Calculations on a Cl atom (in Cl3Ge; bonded to Ge) of reacted GeCl4 (split into Cl3Ge (on Ir) and Cl (on Ir)) on bare Ir(111) (coverage 0.98 per nm²) with PBEsol ΔSCF on r2SCAN+rVV10 geometries (remark: its lab check passed, but had no case like this; other products may be lower; a charge-transfer final state, so the main line may lie higher) yield a Cl 2p3/2 core-electron binding energy (CEBE) from EF on a scale anchored to one measured line of 198.63 eV. Calculations on SiO/CoAl(110) with mixed Al/Co termination with RPBE//rev-vdW-DF2 (remark: the same calculation in rev-vdW-DF2 missed its lab check on binding energies) yield a ΔG_ads (harmonic approximation, 200 °C, 10 Pa) of -0.88 eV, a ΔG_ads (harmonic approximation, 300 °C, 10 Pa) of -0.63 eV and a ΔG_ads (harmonic approximation, 400 °C, 10 Pa) of -0.38 eV. Calculations on the gas-phase ion-pair formation e⁻ + SiF4(NH3) → SiF3(NH3)⁺ + F⁻ + e⁻ with CCSD(T)//ωB97X-D3(BJ) (remark: not checked against measurements) yield a 0 K thermochemical threshold energy of 9.01 eV. With r2SCAN-D4 on a saddle from the learned potential OrbMol-v2, we obtain for the ligand redistribution MoO2I2(g) + BH3(g) → MoH(O)2I(g) + BH2I(g) (remark: not checked against measurements; DFT didn't confirm this saddle) an Eel(TS) − Eel(separated reactants) for singlet step 2 of 2 of -25.6 kJ/mol.